First-principles data

Within r²SCAN, ZrNb [P4/nmm] is found to have an electronic density of states near the Fermi level (within about 0.2 eV) of 1.345 states/eV per atom, an average v$_F$ of 3.892 10⁵ m/s, a free-carrier plasma energy averaged over all directions of 5.748 eV, an ab-plane unscreened plasma frequency of 6.246 eV, a mean ρ$_0$ × λ over crystal directions of 6.836 10⁻¹⁶ Ω m² and a ρ$_{0λ}$ within the basal plane of 5.719 10⁻¹⁶ Ω m². ordered W$_{0.375}$Mo$_{0.625}$ [P$\bar{4}$m2] was studied in PBEsol, where its lowest Γ-point phonon frequency excluding acoustic modes (imaginary reported as negative) equals 130.2 cm^-1, its ρ$_{ab}$ (phonon-limited, 300 K) equals 6.479 uOhm cm, its e-ph resistivity at room temperature (I ∥ c) equals 6.538 uOhm cm, its λ equals 0.350 and its conduction-electron mean free path at room temperature equals 12.70 nm. LaTi$_2$TaO$_8$ [I$\bar{4}$m2] was studied in PBEsol, where its volume per atom equals 13.0 Å³/atom. ZrPtSe2Te2 [P3m1] (-0.75% uniaxial strain along [11-20]) was studied in HSE06+D3(BJ), where its computed E$_g$ equals 0.00 eV. Cs$_2$SnCl$_5$Br [I4mm] was studied in rMGGAC, where its computed minimum direct band gap equals 3.285 eV. YAg2Zn2 [I4/mmm] (-1.2% biaxial strain in the (110) plane) was studied in HSE06, where its electronic density of states near the Fermi level (within about 0.2 eV) equals 0.443 states/eV per atom, its strain energy per atom equals 2.794 meV per atom and its avg. in-plane stress (+ = tension) equals -1.913 GPa. Within AM05, RbIrS$_2$ [P$\bar{3}$m1] (on the lattice of KIrS2) is found to have a computed minimum direct band gap of 1.484 eV. NaF (sodium fluoride) [P6$_3$/mmc] was studied in WC, where its computed minimum direct band gap equals 5.753 eV. As measured, NaF (Fm-3m) has a band gap of 11.0 eV. Within PET-OMat-S+D3(BJ) (machine-learned potential), α-rubidium azide is found to have a volume per atom of 18.7 Å³/atom. BaCdW2O8 [I-4m2] was studied in HSE06, where its computed E$_g$ equals 4.68 eV. In$_4$PBiSb$_2$ [R3m] was studied in r²SCAN, where its theoretical density equals 5.837 g/cm³, its average distance from each atom to its closest neighbor equals 2.745 Å, its cell parameter a equals 4.555 Å, its lattice constant c equals 44.79 Å and its first-shell ⟨d⟩ at the In site equals 2.791 Å. Within r²SCAN+D3(BJ)-ATM, RbNaZnS$_2$ [C2/c] is found to have a hole effective mass (harmonic mean over directions) of 0.994 m_0. Mn2B2Si [Cmmm] (-1.6% biaxial strain in the (001) plane) was studied in SCAN+rVV10, where its computed E$_g$ equals 0.00 eV. Mg$_3$BN$_3$ (magnesium boron nitride) [P4/mmm] was studied in PBEsol, where its lowest Γ-point phonon frequency excluding acoustic modes (imaginary reported as negative) equals 144.9 cm^-1. K$_2$PtAs$_2$ [Cmcm] was studied in HSE06 (remark: without LO-TO splitting), where its highest phonon wavenumber at q = 0 (without LO–TO splitting) equals 297 cm^-1. LiLaS$_2$ [I4$_1$/amd] was studied in PET-OMat-S (machine-learned potential), where its formation energy per atom equals -1.84 eV/atom.